initially bare Si(100), with buckled dimers (p(2×2)), then modified (added HCl: 3.4 per nm²), recoil ejection of Cl from the surface, kick along the outward normal to the Cl atom, which has 1 Cl-Si bond to the surface and is outermost, 1.18 nm² cell at 0 K / r2SCAN meta-GGA / chlorine–silicon bond length to the surface before the kick 2.07 Å / atoms-in-molecules (AIM) charge on the kicked Cl before the impulse -0.75 e